| Compound | Symmetry | System | Method | Remark | Result |
|---|---|---|---|---|---|
| cubic diamond (carbon) | - | Al-Sn pair (Al(C)–Sn(C)), lowest-energy configuration for each charge state | DD-r²SCAN | - | trace of the relaxation volume tensor for q = +1, EF at the VBM 22.2 Å3; relaxation volume for q = +1, EF at the CBM 23.0 Å3; sensitivity of the defect formation energy to biaxial tensile strain in the (001) plane, charge state +1, electron chemical potential at the VBM -1159 meV/%; dE_f/dε for uniaxial stress ∥ [110] (ε > 0 in tension, q = +1, EF = E_VBM, min. over orientations) -722 meV/%; formation energy change per unit tensile strain under [110] uniaxial stress, highest value over orientations, q = +1, EF at the valence band maximum -425 meV/% |
| β-Si3N4 | P63/m | Hf on Si's site next to P on Si's site, in its lowest form at each charge | HSE | not checked against measurements | trace of the relaxation volume tensor for q = +1, EF at the VBM 8.8 Å3; relaxation volume for q = +1, EF at the CBM 11.0 Å3; sensitivity of the defect formation energy to biaxial tensile strain in the (001) plane, charge state +1, electron chemical potential at the VBM -198 meV/%; dE_f/dε for uniaxial stress ∥ [100] (ε > 0 in tension, q = +1, EF = E_VBM, min. over orientations) -148 meV/%; formation energy change per unit tensile strain under [100] uniaxial stress, highest value over orientations, q = +1, EF at the valence band maximum -9 meV/% |
| sphalerite (zinc sulfide) | - | interstitial Pt atom (Ptᵢ), at the global minimum of its migration energy profile | HSE | not checked against measurements | Ω_rel at q = 0 23.0 Å3 |
| alpha-Al2O3 | R-3c | Mg on Al's site next to interstitial Cu, in its lowest form at each charge | HSE | not checked against measurements | Ω_rel at q = 0 13.5 Å3; slope of the defect formation energy versus biaxial strain in the (001) plane (tensile positive) for charge state 0 -228 meV/%; strain derivative of the defect formation energy under uniaxial tension along [100], charge state 0 -80 meV/% |
| θ-TaN | P-6m2 | Cr on Ta's site next to a vacancy of Ta, in the lowest form on its migration path | RPBE | not checked against measurements | relaxation volume -8.0 Å3; on-site magnetic moment of the solute 0.8 μB; defect-induced magnetic moment change ΔM 0.2 μB |
| zircon-type hafnium silicate | - | La-Si pair (La(Hf)–Si(Hf)), lowest-energy configuration for each charge state | r²SCAN | not checked against measurements | trace of the relaxation volume tensor for q = -1, EF at the VBM 8.8 Å3; relaxation volume for q = -1, EF at the CBM 4.9 Å3; sensitivity of the defect formation energy to biaxial tensile strain in the (001) plane, charge state -1, electron chemical potential at the VBM -179 meV/%; dE_f/dε for uniaxial stress ∥ [100] (ε > 0 in tension, q = -1, EF = E_VBM, min. over orientations) -200 meV/%; formation energy change per unit tensile strain under [100] uniaxial stress, highest value over orientations, q = -1, EF at the valence band maximum 30 meV/% |
| GaSb (gallium antimonide) | - | Ga-vacancy pair (Ga(Sb)–V(Sb)), lowest-energy configuration for each charge state | HSE | not checked against measurements | trace of the relaxation volume tensor for q = -1, EF at the VBM -21.5 Å3; relaxation volume for q = -1, EF at the CBM -46.1 Å3; min. slope of formation energy vs. (001) biaxial tensile strain across orientational variants of the defect, q = -1, EF = VBM 44 meV/%; (dE_f/dε_∥)_max over orientations, (001) biaxial strain, tension positive, q = -1, EF = E_VBM 138 meV/%; dE_f/dε for uniaxial stress ∥ [110] (ε > 0 in tension, q = -1, EF = E_VBM, min. over orientations) 5 meV/%; formation energy change per unit tensile strain under [110] uniaxial stress, highest value over orientations, q = -1, EF at the valence band maximum 129 meV/% |
| NbN (niobium nitride) | P-6m2, #187 | O hopping between interstitial positions, at the highest-energy transition state for diffusion along [001], O coordinated by 3 N and 6 Nb | r²SCAN | rough, from a coarse k-mesh | relaxation volume 7.7 Å3 |